Computed values

[DFT-r2SCAN] Cu substituting for Al at the metastable Σ5 (310)[001] symmetric tilt grain boundary in θ-CuAl2, replacing Al at a distance of 0.4 Å from the grain-boundary plane, 0.91 nm² per antisite atom (remark: not checked against measurements): E_seg relative to a substitutional site in bulk CuAl2 (negative if bound) = -0.39 eV